Simulation summary

Crystal & Symmetry & Case & Method & Remark & Result \\
\hline
NiPt4(110) & I4/m, no. 87 & 12.9 Å film & PBEsol+DMFT & - & theoretical bandgap energy 0.00 eV \\
CoNi3Pt(11-20) & R3m, no. 160 & 6.4 Å film & HSE06 & doubtful: it includes the strain energy of another functional's geometry & surface energy per unit area 1.69 J/m2 \\
Hf2MnRh(110) & P4/mmm, no. 123 & 4.5 Å film & PBEsol+SOC & - & surface energy per unit area 2.15 J/m2 \\
IrPTe(001) & P2_13, no. 198 & 15.1 Å film & HISS & - & theoretical bandgap energy 1.17 eV \\